copper (Cu) in Fm3̄m, no. 225, pair of substitutional Ag and S atoms on the Cu sublattice, 108-atom host supercell / RPBE on rescaled r2SCAN geometries (remark: the same calculation in r2SCAN missed its lab check on indium's pairs in Cu and Ag) / E_bind for the most energetically favourable geometry found (positive if bound): 0.050 eV
ruthenium metal (Ru) in P6₃/mmc, no. 194, C-H interstitial pair, supercell of 96 sites, pair distance 3.49 Å, 1 shared host neighbour, C with 6 and H with 6 neighbouring Ru / PBEsol on rescaled r2SCAN geometries (remark: not checked against measurements) / binding energy (positive for attraction): -0.041 eV
molybdenum (Mo) in Im3̄m, no. 229, B-N interstitial pair, 108-atom host supercell / RPBE on rescaled r2SCAN geometries (remark: not checked against measurements; the interaction reaches far, so further shells and periodic images may matter) / E_bind for the most energetically favourable geometry found (positive if bound): 0.392 eV